PBEsol+DMFT run on Al7Ti (#225) finished: largest persistent d-electron local moment in the paramagnet = 0.253 μ_B, largest instantaneous d-shell magnetic moment = 1.706 μ_B, quasiparticle mass enhancement 1/Z = 1.097
PBEsol+DMFT run on Ta3V2TiGe3 (#38), shear strain of +6.75% between the [001] and [100] directions finished: largest persistent d-electron local moment in the paramagnet = 0.612 μ_B, largest instantaneous d-shell magnetic moment = 1.940 μ_B, quasiparticle mass enhancement 1/Z = 1.365
PBEsol+DMFT run on CrCa2O3Br (#129) (remark: not the ground state) finished: largest persistent d-electron local moment in the paramagnet = 2.853 μ_B, largest instantaneous d-shell magnetic moment = 3.007 μ_B
PBEsol+DMFT run on Co2Cr4CAs (#164) finished: largest persistent d-electron local moment in the paramagnet = 0.611 μ_B, largest instantaneous d-shell magnetic moment = 2.209 μ_B, quasiparticle mass enhancement 1/Z = 1.520
PBEsol+DMFT run on Ni2TiZrSi2 (#115) finished: largest persistent d-electron local moment in the paramagnet = 0.033 μ_B, largest instantaneous d-shell magnetic moment = 1.600 μ_B
PBEsol+DMFT run on NiCoFe2B4 (#38), +1% (010) biaxial strain finished: largest persistent d-electron local moment in the paramagnet = 0.519 μ_B, largest instantaneous d-shell magnetic moment = 1.762 μ_B, quasiparticle mass enhancement 1/Z = 1.876
PBEsol+DMFT run on AlFeOsTi (#216), +3.6% (001) biaxial strain finished: largest persistent d-electron local moment in the paramagnet = 0.746 μ_B, largest instantaneous d-shell magnetic moment = 1.884 μ_B, quasiparticle mass enhancement 1/Z = 1.597
PBEsol+DMFT run on PdNa2O3 (#12) finished: largest persistent d-electron local moment in the paramagnet = 0.000 μ_B, largest instantaneous d-shell magnetic moment = 1.110 μ_B
PBEsol+DMFT run on Ni5PtMn4 (#12) finished: largest persistent d-electron local moment in the paramagnet = 3.557 μ_B, largest instantaneous d-shell magnetic moment = 3.713 μ_B
PBEsol+DMFT run on CrV2CN2 (Fmmm), -1% biaxial strain in the (001) plane finished: largest persistent d-electron local moment in the paramagnet = 0.746 μ_B, largest instantaneous d-shell magnetic moment = 2.004 μ_B, quasiparticle mass enhancement 1/Z = 1.594
PBEsol+DMFT run on InNi4 (Immm), on the lattice of PtNi4 finished: largest persistent d-electron local moment in the paramagnet = 0.255 μ_B, largest instantaneous d-shell magnetic moment = 1.026 μ_B, quasiparticle mass enhancement 1/Z = 1.917
PBEsol+DMFT run on GaRhZr (#189) finished: largest persistent d-electron local moment in the paramagnet = 0.059 μ_B, largest instantaneous d-shell magnetic moment = 1.230 μ_B, quasiparticle mass enhancement 1/Z = 1.034
PBEsol+DMFT run on Hf3Zr3PdSb2 (P-62m) finished: largest persistent d-electron local moment in the paramagnet = 0.012 μ_B, largest instantaneous d-shell magnetic moment = 0.897 μ_B, quasiparticle mass enhancement 1/Z = 1.002
PBEsol+DMFT run on Ni3PdCo (#44), uniaxially strained by +2.4% along [001] finished: largest persistent d-electron local moment in the paramagnet = 1.547 μ_B, largest instantaneous d-shell magnetic moment = 1.857 μ_B, quasiparticle mass enhancement 1/Z = 3.318
PBEsol+DMFT run on TiSi (P213) finished: largest persistent d-electron local moment in the paramagnet = 0.173 μ_B, largest instantaneous d-shell magnetic moment = 1.640 μ_B, quasiparticle mass enhancement 1/Z = 1.156
PBEsol+DMFT run on AgCu4CoSn2 (Pmm2), +2% biaxial strain in the (010) plane finished: largest persistent d-electron local moment in the paramagnet = 1.013 μ_B, largest instantaneous d-shell magnetic moment = 1.619 μ_B, quasiparticle mass enhancement 1/Z = 2.213